We ran PBE0-D3(BJ)//ωB97X-D3(BJ) on the gas-phase dissociative ionization e⁻ + TiCl2(OtBu) → TiCl(OtBu) + Cl⁺ + 2 e⁻ (remark: not checked against measurements) and found that its thermochemical threshold at 0 K is 17.71 eV.

We ran ωB97M-V//ωB97X-D3(BJ) on the gas-phase electron–SiH(NiPr2) collision process yielding the Si(NiPr2)⁺ fragment ion, a neutral H atom and 2 free electrons (remark: not checked against measurements) and found that its thermochemical threshold at 0 K is 8.93 eV.

When the gas-phase dissociative ionization e⁻ + Rh(CO)2(NO) → Rh(CO)(NO) + CO⁺ + 2 e⁻ is calculated with PBE0-D3(BJ)//ωB97X-D3(BJ) (remark: not checked against measurements), the thermochemical threshold at 0 K is 15.21 eV.

We ran B2GP-PLYP-D3(BJ)//ωB97X-D3(BJ) on the electron-induced heterolytic cleavage SiBr3 → SiBr2⁺ + Br⁻ in the gas phase (remark: not checked against measurements) and found that its thermochemical threshold at 0 K is 8.11 eV.

When the gas-phase dissociative ionization e⁻ + InMe3(PMe3) → InMe2(PMe3)⁺ + CH3 + 2 e⁻ is calculated with B2GP-PLYP-D3(BJ)//ωB97X-D3(BJ) (remark: not checked against measurements), the thermochemical threshold at 0 K is 7.48 eV.

We ran r²SCAN-D4//ωB97X-D3(BJ) on the gas-phase ion-pair dissociation e⁻ + C5F12 → CF3CF2CFCF2CF3⁺ (rearranged) + F⁻ + e⁻ (parent molecule: perfluoropentane) (remark: not checked against measurements) and found that its thermochemical threshold at 0 K is 10.71 eV.

We ran ωB97M-V//ωB97X-D3(BJ) on the electron-induced heterolytic cleavage CFI3 → CFI2⁺ + I⁻ in the gas phase (remark: not checked against measurements) and found that its thermochemical threshold at 0 K is 6.50 eV.

We ran B2GP-PLYP-D3(BJ)//ωB97X-D3(BJ) on the gas-phase ion-pair formation e⁻ + Al(iBu) → Al⁺ + iBu⁻ + e⁻ (remark: not checked against measurements) and found that its thermochemical threshold at 0 K is 8.65 eV.